DFT results

formula & theory & remark & rate constant k_ex(25 °C) per path for exchange with a surface atom [s⁻¹] & rate constant k_ex(100 °C) per path for exchange with a surface atom [s⁻¹] & rate constant k_ex(250 °C) per path for exchange with a surface atom [s⁻¹] & rate constant k_ex(400 °C) per path for exchange with a surface atom [s⁻¹] \\
\hline
a single Zn adatom on Al(110) & transition-state theory on RPBE with r2SCAN+rVV10's prefactor & the same calculation in r2SCAN+rVV10 missed its lab check on barriers; the prefactor is assumed, and may be tenfold off & 1.7e+06 & 3.1e+07 & 8.7e+08 & 5.5e+09 \\